Calculated properties

CuAl2 [I4/mcm], Mg on Al's site by r²SCAN (remark: not checked against measurements) => defect formation energy relative to the lowest-energy Mg site at the Cu-rich limit where a native defect becomes spontaneous 0.00 eV, defect formation energy relative to the lowest-energy Mg site at the Al-rich limit where a native defect becomes spontaneous 0.00 eV, relative formation energy of Mg (most stable site = 0) at chemical potentials midway between the two limits 0.00 eV